Computed values

KFeCr2O8 [C2/m]; r2SCAN+rVV10 (remark: not the ground state); largest spin moment on one atom: 3.987 μB